Calculated properties

DFT (r2SCAN) gives LaGa2 (P6/mmm) an intrinsic resistivity at 300 K of 53.5 uOhm cm.